HSE06 ΔSCF on r2SCAN+rVV10 geometries gives a surface Hf atom (bonded to 6 O, and to O of the adsorbate; 1.8 Å below the adsorbate-free surface's top heavy atom) beside intact adsorbed BuPO3H2 on hydroxylated m-HfO2(-111) slab with 2.3 singly coordinated and 2.3 bridge-bonded OH groups per nm² of surface (surface coverage 0.76 nm⁻²) (remark: its lab check passed, but had no case like this; at best metastable, as a reacted form is lower; less sure for a transition metal in a compound) a binding energy offset of the hafnium 4f7/2 photoemission peak from the substrate's own peak of 0.13 eV.